Calculated properties

[GGA-PBEsol] GeSSc2 [R-3m]: density of states within about 0.2 eV of the Fermi level = 0.338 states/eV per atom, mean Fermi velocity = 4.258 10⁵ m/s, shear modulus (Hill average) = 41.95 GPa, Young's modulus (Hill average) = 108.9 GPa, elastic constant C11 = 127.8 GPa, elastic constant C12 = 67.21 GPa
[HSE12] Ir5Ni [P4/mmm]: density of states within about 0.2 eV of the Fermi level = 0.588 states/eV per atom
[r²SCAN+rVV10] AuCuV6 [Pm-3] (remark: doubtful): density of states within about 0.2 eV of the Fermi level = 1.242 states/eV per atom
[GGA-PBEsol] AsGa2InN2 [P3m1]: density of states within about 0.2 eV of the Fermi level = 0.105 states/eV per atom